{"formula": "cinnabar-type mercury selenide", "case": "Sn_{Hg}, 1 out of 12", "xc": "DD-RSH-CAM", "calculated maximum bandgap in the neighbourhood of the Fermi energy [eV]": 0.718, "calculated gap between the highest occupied and lowest unoccupied levels [eV]": 0.718, "expt.": "undoped HgSe (F-43m): band gap 0.0 eV (zero-gap material)"}